First-principles data

| compound | system | functional | remark | energy change on adsorption of the intact molecule (negative if bound) [eV] |
|---|---|---|---|---|
| a-SiO$_2$ slab with 4.1 surface OH per nm² | HfCl4 adsorbed on a full inhibitor layer of phenol (bound by phenol + OH* → C6H5O* + H2O; 4.1 per nm²), less one molecule per cell,, supercell area of 1.45 nm² | ωB97M-V//r2SCAN+rVV10 | not checked against measurements; one patch of a glass that a learned potential made; the slab has a lower form | -0.70 |
| bare W(110) | MoF6 adsorbed on a full inhibitor layer of butylphosphonic acid (bound by BuPO3H2 → PC4H10O3* + ½ H2; 5.4 per nm²), 1.48 nm² cell | optB88-vdW//r2SCAN+rVV10 | not checked against measurements; the adsorbed precursor is ionized, so this holds only at about one per cell | -1.97 |
| Si0.5Ge0.5(100)-(2×1), with one H on each dimer atom | tetrakis(ethylmethylamido)hafnium adsorbed, 1.22 nm² cell | ωB97M-V//r2SCAN+rVV10 | not checked against measurements; crowded by its periodic images; one random arrangement of the alloy | -1.01 |
| amorphous HfO2 with 6.7 OH per nm² | bis(cyclopentadienyl)dihydridomolybdenum adsorbed, 1.19 nm² cell | r2SCAN+rVV10 | not checked against measurements; one patch of a glass that a learned potential made | -1.35 |
| bare Ru(0001) slab | dimethylbis(methylcyclopentadienyl)hafnium adsorbed on a full inhibitor layer of aniline (bound by aniline → C6H6N* + ½ H2; 1.9 per nm²), supercell area of 1.57 nm² | r2SCAN+rVV10 | not checked against measurements | -1.04 |
| O-terminated TiN(111) with 1 ML O on the sites of the next N layer and H on 1/3 of the O atoms | HfCl4 adsorbed on a full inhibitor layer of 3-hexyne (bound by hexyne + H* → C6H11*; 3.1 per nm²), supercell area of 1.62 nm² | rev-vdW-DF2//r2SCAN+rVV10 | not checked against measurements | -0.38 |
| (0001)-oriented hexagonal La$_2$O$_3$ with a hydroxyl-terminated surface carrying 10.0 OH sites per nm² | bis(ethylcyclopentadienyl)ruthenium adsorbed on a full inhibitor layer of aniline (bound by aniline + OH* → C6H6N* + H2O; 3.3 per nm²), less one molecule per cell,, supercell area of 1.20 nm² | HSE06-D3(BJ)//r2SCAN+rVV10 | not checked against measurements; the slab has a lower form; the surface has many forms, and lower ones may exist | -1.06 |
| bare Ir(111) slab | bis(ethylcyclopentadienyl)ruthenium adsorbed, supercell area of 1.02 nm² | r2SCAN+rVV10 | crowded by its periodic images; the adsorbed molecule has a nearly broken bond | -2.97 |